Simulation summary

Compound & Space group & System & Method & Remark & Result & observed \\
\hline
defect chalcopyrite ZnGa2S4 & I-4 & Zn-site Cd (Cd_Zn), substituted fraction x = 1/5 & PET-OMat-S (machine-learned potential) & - & energy of substitution 0.38 eV & - \\
Hf7ZrSi8 & C2 & - & PET-OMat-S (machine-learned potential) & - & bulk elastic modulus 148 GPa & - \\
LaRu3B2 & P6/mmm & La-site Y (Y_La), with 16.7% yttrium & PBE & - & lattice parameter a 5.587 Å; lattice constant c 3.028 Å; mean dopant-site bond length (CN = 20) 3.154 Å; relative variation of the volume per atom -0.540 % & - \\
Ru2Pt & C2/m & - & SevenNet-l3i5 (machine-learned potential) & - & formation energy from the elements 0.00 eV/atom & - \\
Fe2CoMn (110) & P4/mmm & film thickness 5.9 Å & PBEsol & - & workfunction 4.84 eV & - \\
TiSnSiO6 & P1 & - & TPSS & doubtful: it includes the strain energy of another functional's geometry & mixing energy relative to TiSi2O6 and TiSn2O6 in the C2 structure 74.40 meV per atom & - \\
YSc4N5 & R-3m & O substituting for N (site 1 of 3), 1 in 15 & PBEsol & - & lattice parameter a 3.213 Å; lattice constant c 39.39 Å; mean dopant-site bond length (CN = 6) 2.339 Å; relative variation of the volume per atom -0.318 % & - \\
NbMoN2 (11-20) & P-6m2 & film thickness 7.2 Å & PBE & - & calculated band gap 0.00 eV & - \\
2H-MoTe2 & P63/mmc & neutral Mo-on-Te antisite, under +1% of biaxial strain in the (0001) plane, 24-atom cell & rev-vdW-DF2 & - & average displacement of first-nearest-neighbor atoms away from the defect site -0.138 Å; largest displacement of a host atom 0.141 Å & - \\
beta-Si3N4 (0001) & - & film thickness 4.4 Å & PBEsol & - & EA 4.63 eV & Si3N4 (amorphous): electron affinity 2 eV \\
SnSe2 (110) & I-42d & film thickness 22.3 Å & PW91 & - & IP 6.16 eV & - \\
InScS3 (10-10) & P6_3/mmc & film thickness 7.2 Å & rev-vdW-DF2 & doubtful: it includes the strain energy of another functional's geometry & surface energy per unit area 0.53 J/m^2 & - \\